First-principles data

r²SCAN run on RuV₃Zr₂ in P6₃/mmc finished: width of hyperbolic range = 0.00 eV, mean interband ε2 from 800 to 2500 nm = 58
r²SCAN run on Rh₂CaSrN₂ in P4̄m2 finished: width of hyperbolic range = 0.33 eV, mean interband ε2 from 800 to 2500 nm = 17